Within harmonic transition-state theory on r²SCAN+rVV10//rev-vdW-DF2, the dissociation of adsorbed HCOOH into adsorbed CHOH and O on Rh(111) (remark: the same calculation in rev-vdW-DF2 missed its lab check on barriers; the slab's lower magnetic state isn't used) is found to have a log10 of the forward rate constant in s⁻¹ at 200 °C of 1.2, a log10 of the forward rate constant in s⁻¹ at 300 °C of 3.1, a log10 of the forward rate constant in s⁻¹ at 400 °C of 4.4, a log10 k_b (s⁻¹ per site, unit coverages) at 300 °C of 4.5 and a log10 of the reactive uptake coefficient per gas-surface collision at T = 300 °C of -5.4. Within r²SCAN, an In atom (bonded to 5 O; 2.59 Å from the defect) at interstitial H (charge -1; as a hydroxyl; nearest metals In at 2.6 Å, In at 2.6 Å, Zn at 2.7 Å, In at 2.7 Å and In at 2.9 Å) in amorphous In-Zn-O with In:Zn = 1:1 (remark: not checked against measurements; a learned potential made the glass; it may ionize in a larger cell; metals trap two of the electrons, and in HSE06 such forms are almost never as stable as charge +1; without the cell's charged background, about 0.2 eV higher per unit of positive charge; with the core hole its sign may differ) is found to have an initial-state In 1s core-level shift (CLS) from the mean In binding energy in the defect-free film of 0.30 eV and an In 1s BE shift (initial state only, same atom, defective minus pristine) of -0.17 eV. Substitutional S on the C site (S_C) in 3C-SiC (F-43m) was studied in HSE06, where its d_NN(S–Si) at q = +1 equals 2.19 Å and its distance of the S atom from the lattice site, charge +1 equals 0.01 Å. theta-CuAl2 (I4/mcm) (averaged over orientations, single crystal with fully diffuse surfaces) was studied in PBEsol + a Boltzmann size-effect model (remark: not checked against measurements; its bulk resistivity comes from a calculation that missed its lab check), where its square-wire resistivity at 295 K and 5 nm linewidth equals 20.1 micro-ohm cm, its square-wire resistivity at 295 K and 10 nm linewidth equals 12.6 micro-ohm cm, its square-wire resistivity at 295 K and 20 nm linewidth equals 8.71 micro-ohm cm and its square-wire resistivity at 295 K and 50 nm linewidth equals 6.40 micro-ohm cm. Within harmonic transition-state theory on optB88-vdW//rev-vdW-DF2, the reaction TiCpCl3* + H* → TiCl3* + CpH* on Si-terminated C54-TiSi2(111) (remark: the same calculation in rev-vdW-DF2 missed its lab check on barriers; the path may rise further; only an estimate, as no saddle converged) is found to have a log10 of the forward rate constant in s⁻¹ at 200 °C, per site at unit coverages of -8.8, a log10 of the forward rate constant in s⁻¹ at 300 °C, per site at unit coverages of -5.0, a log10 of the forward rate constant in s⁻¹ at 400 °C, per site at unit coverages of -2.4 and a log10 k_b (s⁻¹ per site, unit coverages) at 300 °C of -1.4. Si (Fd-3m) ((001)[100] shear loading, all other σ_ij = 0) was studied in RPBE (remark: not checked against measurements; in r2SCAN an instability sets in before the peak), where its engineering shear strain γ at the ideal shear strength equals 24.5 %. An In atom (bonded to 3 C) of gaseous triethylindium (InEt3) (free gas-phase molecule) was studied in r²SCAN ΔSCF on r²SCAN+rVV10 geometries (remark: its lab check passed, but lacked some of these elements), where its ΔCEBE(In 3d5/2) relative to In bonded to 3 C in gas-phase InMe3 equals -0.36 eV, its initial-state part of the In 3d5/2 shift (relative to In bonded to 3 C in gaseous InMe3) equals -0.13 eV and its final-state (screening) part of the In 3d5/2 shift (relative to In bonded to 3 C in gaseous InMe3) equals -0.23 eV. Within rev-vdW-DF2, CH3CH2CH2CH3* on the Si-terminated hexagonal MoSi2(10-11) surface (remark: this method missed its lab check) is found to have a chemisorption or physisorption energy (negative if bound) of -0.40 eV and an energy of formation from CH4(g) and H2(g) of 1.55 eV. dissociation of adsorbed Pt(CH2CHCH2)2 into adsorbed Pt(CH2CHCH2)(CH2CHCH) and an adsorbed H atom on Si-terminated PtSi(011) (axes b < a < c) was studied in RPBE//rev-vdW-DF2 (remark: the barrier may be too low, as DFT didn't follow the whole path), where its forward barrier E_a,fwd, referenced to the adsorbed reactant equals 0.95 eV and its E_TS relative to the gas-phase reactant equals -1.46 eV. Within HSE06 ΔSCF on r²SCAN+rVV10 geometries, an F atom (in a molecule with no bond to the surface; bonded to C; one of 3 alike) of intact adsorbed CF3COOH on amorphous SiO2 with 4.1 Si-CH3 per nm² (coverage 0.69 per nm²) (remark: its lab check passed, but had no case like this; one small patch, and a learned potential made the glass) is found to have a F 1s core-electron binding energy (CEBE) from the adsorbate-free substrate's vacuum level on a scale anchored to one measured line of 693.43 eV. gaseous TaEtCl2 (name: dichloro(ethyl)tantalum) was studied in ωB97M-V//ωB97X-D3(BJ) (remark: not checked against measurements; a ground state's spin is unsure), where its ionization energy without geometry relaxation equals 7.38 eV, its adiabatic ionization energy (rearranged cation) equals 6.66 eV, its EA (vertical) equals 0.98 eV, its adiabatic electron affinity (AEA) equals 1.12 eV and its vertical detachment energy of the anion equals 1.30 eV. a cluster of 5 Mo atoms on the bare (0001) surface of α-Al2O3 (most stable isomer not lying flat on the surface) was studied in r²SCAN+rVV10, where its shortest Mo-Mo distance in the cluster equals 2.28 Å, its d_min(O_surf) equals 2.09 Å, its net atomic charge summed over the cluster, Bader method equals 0.40 e, its m_s of the cluster (Hirshfeld, net) equals 2.0 μ_B and its cluster/support interaction energy with the isolated cluster kept at its adsorbed geometry (positive for attraction) equals 7.24 eV. Within r²SCAN+rVV10, a substrate-free Hf0.5Zr0.5O2 film with a thickness of 8 cation layers, cut parallel to the (111) plane of the polar Pca21 crystal (polar c axis, layer-by-layer Hf/Zr ordering, OH⁻ and H⁺ adsorbed on the positive and negative faces respectively, each at 1 per 45 Å²) (remark: not checked against measurements) is found to have an average bond length in cation layer 7 from the positive polar surface of 2.139 Å and an average bond length in cation layer 8 from the positive polar surface of 2.119 Å. Within rev-vdW-DF2, the reaction Al(CH3)(Cp)* → Al(Cp)* + CH3* on Al/Co-terminated CoAl(110) (remark: this method missed its lab check) is found to have a forward barrier E_a,fwd, referenced to the adsorbed reactant of 1.04 eV. dissociative attachment (e + Ru(O2CH) → O2CH⁻ + Ru, gas phase) was studied in ωB97M-V//ωB97X-D3(BJ) (remark: not checked against measurements; an atom's spin-orbit lowering may be too small), where its reaction threshold energy from thermochemistry at 0 K equals 0.52 eV. Within r²SCAN, the coincidence interface of Al3Sc(111) with Ti-terminated TiN(111) (1:4 surface unit cells, twist angle 0°, in-plane strain in TiN of -3.4% and -3.4%) (remark: an idealized interface; the partner is strained, as a thick film wouldn't be) is found to have a shortest Al-N distance across the interface of 3.82 Å, a shortest Al-Ti distance across the interface of 2.82 Å, a shortest Sc-N distance across the interface of 4.02 Å and a shortest Sc-Ti distance across the interface of 3.00 Å.